Calculations on the reaction Me-amd* + HI* → HMe-amd* + I* on Cu(111) (HMe-amd: N,N'-dimethylacetamidine, Me-amd: N,N'-dimethylacetamidinate) with r2SCAN+rVV10//rev-vdW-DF2 (remark: the same calculation in rev-vdW-DF2 missed its lab check; probably too high; no saddle, as the path falls straight to the products; the top lies below the separated reactants or products) yield an energy of the proposed path's top above the separately adsorbed reactants of -0.08 eV.
With r2SCAN, we obtain for InP (indium monophosphide) [F-43m, cubic] (in tension along [211], other stresses relaxed) a true tensile stress (at 1% tensile strain) of 0.93 GPa, a true tensile stress (at 2.5% tensile strain) of 2.31 GPa, a true tensile stress (at 5% tensile strain) of 4.54 GPa, a true tensile stress (at 7.5% tensile strain) of 6.69 GPa, a true tensile stress (at 10% tensile strain) of 8.62 GPa and a true tensile stress (at 12.5% tensile strain) of 10.3 GPa.